Computed values

Crystal; Space group; Case; Method; Remark; Result
ordered MoS1.25Te0.25Se0.5; Pm, no. 6; -; PBE; doubtful: it includes the strain energy of another functional's geometry; ΔE_mix vs. Pm Mo4S5Se3 and Pm Mo4S5Te3 1.555 meV/atom
PdCo3(100) slab; Imm2, no. 44; film thickness 5.1 Å; LDA; doubtful: it includes the strain energy of another functional's geometry; E_surf 3.01 J m⁻²
ordered GaSe0.5S0.5; -; ultrathin sheet; r2SCAN; -; CBM effective mass 0.35 mₑ
Au2P3; C2/m, no. 12; Ag-for-Au substitution (Ag_{Au}) (2-fold site), site fraction 1/12; revPBE+D3(BJ); -; theoretical energy gap between occupied and unoccupied states 0.000 eV
ordered Hf0.75Zr0.25O2; Amm2, no. 38; neutral Zr interstitial (Zr_{i}), 24 atoms per supercell, pure elements as reference; PBEsol; doubtful: it includes the strain energy of another functional's geometry; formation energy 2.85 eV
ordered Ba0.5Sr0.5Ti0.5Zr0.5O3; Pmmm, no. 47; -; rigid-ion Morse (force field); -; cell volume per atom 13.5 A^3/atom
SnSeTe; P3m1, no. 156; ultrathin sheet, 4-layer-thick film; PBEsol+D3(BJ); doubtful; E_vac − EF 4.90 eV
ordered HgSe0.5S0.5; P-4m2, no. 115; -; PBEsol; -; "D_calc 7.809 g/cm^3; average nearest-neighbor distance 2.584 Å; average distance from S to its 4 nearest neighbors 2.563 Å; average distance from Se to its 4 nearest neighbors 2.650 Å"
ZnCl2(110) slab; I-42d, no. 122; film thickness 6.2 Å; HSE06@PBE; -; theoretical Eg 5.35 eV
Cd2Au3(001) slab; C2/m, no. 12; film thickness 9.5 Å; PW91; doubtful: the k-mesh, or the interpolation on it, may be too coarse; density of states within about 0.2 eV of the Fermi energy 0.312 states/eV per atom
NiRu3; P-6m2, no. 187; biaxially strained by +1% in the (0001) plane; AM05; -; density of states within about 0.4 eV of the Fermi energy 1.096 states/eV per atom
TiMoSi4; F222; (110) surface, 6.1 Å film; PBEsol; -; density of states within about 0.2 eV of the Fermi energy 0.597 states/eV per atom